{"formula": "CrPtS4", "sg": "P2/m, #10", "xc": "DFT (r2SCAN)", "DOS within ~0.2 eV of EF [states/eV per atom]": 0.383, "spin polarisation near the Fermi level [%]": 21.74, "maximum site-projected spin moment [Bohr magnetons]": 2.826}
{"formula": "MoIr9", "sg": "P-6m2, #187", "xc": "DFT (PBE)", "DOS within ~0.2 eV of EF [states/eV per atom]": 1.049}
{"formula": "Rb2KVF6", "sg": "Fm-3m, #225", "xc": "DFT-LDA", "DOS within ~0.2 eV of EF [states/eV per atom]": 0.754, "spin polarisation near the Fermi level [%]": 100, "maximum site-projected spin moment [Bohr magnetons]": 1.700}
{"formula": "ZrWTi2C4", "sg": "R-3m, #166", "xc": "LDA (VWN)", "DOS within ~0.2 eV of EF [states/eV per atom]": 0.286}